BaCuSeF (space group P4/nmm, tetragonal), Ni_{Cu} defect
functional: HSE06
transition level above valence band (+1/0): 0.41 eV
transition level below conduction band (+1/0): 2.13 eV
transition level above valence band (0/-1): 1.98 eV
transition level below conduction band (0/-1): 0.57 eV

alpha-quartz SiO2 (space group P3221), C on O's site next to Hf on Si's site
functional: PBE0
remark: C_O–Hf_Si(+3) has rearranged away from the named sites; C_O–Hf_Si(+3) may not be converged; C_O–Hf_Si(+2) may not be converged; the host may rearrange around C_O–Hf_Si(+2); the host may rearrange around C_O–Hf_Si(+3)
transition level above valence band (+3/+2): 1.30 eV

double perovskite La2MgTiO6, V_{Ti} defect
functional: HSE06
transition level above valence band (-2/-4): 1.69 eV
transition level below conduction band (-2/-4): 3.25 eV

periclase (MgO), (Al_{Mg} + V_{O}) complex
functional: PBE0
transition level above valence band (+3/+2): 2.63 eV
transition level above valence band (+2/+1): 3.66 eV

beta-Sr2SiO4, Sr_{i} defect
functional: r²SCAN with HSE06 band edges
remark: further charges may be stable
transition level above valence band (+2/+1): 5.23 eV
transition level below conduction band (+2/+1): 1.11 eV
transition level above valence band (+1/0): 5.75 eV
transition level below conduction band (+1/0): 0.59 eV

3C-SiC (space group F-43m), vacancy of Si next to interstitial H
functional: HSE06
remark: v_Si–H_i can rearrange into a lower defect
transition level above valence band (0/-1): 1.54 eV
transition level below conduction band (0/-1): 0.69 eV

C2H4K2N2O5 (space group P21/c, monoclinic), V_{N} defect, Wyckoff 4e, x = 0.26, y = 0.51, z = 0.52
functional: HSE06
transition level above valence band (+1/0): 1.62 eV
transition level below conduction band (+1/0): 2.88 eV
transition level above valence band (0/-1): 3.97 eV
transition level below conduction band (0/-1): 0.53 eV

ErMoO4Cl (space group C2/m, monoclinic), S_{Cl} defect
functional: r²SCAN with HSE06 band edges
remark: 4f levels left out
transition level above valence band (0/-1): 2.48 eV
transition level below conduction band (0/-1): 1.27 eV

AgScS2 (space group P-3m1, trigonal), F_{S} defect
functional: HSE06
transition level above valence band (+1/0): 1.92 eV
transition level below conduction band (+1/0): 0.01 eV

BaSi(PO4)2 (space group C2/m, monoclinic), Cl_{O} defect, site multiplicity 4, Wyckoff letter i, coordinates 0.32, 0, 0.88
functional: DD-RSH-CAM
transition level above valence band (+1/-1): 6.06 eV
transition level below conduction band (+1/-1): 3.84 eV

Cd2BeO3 (space group Cmc21, orthorhombic), O_{i} defect
functional: HSE06
transition level above valence band (+1/0): 0.59 eV
transition level below conduction band (+1/0): 1.56 eV

Sr3WO6 (space group R-3, rhombohedral), Li_{Sr} defect
functional: r²SCAN with HSE06 band edges
transition level above valence band (0/-1): 1.59 eV
transition level below conduction band (0/-1): 3.14 eV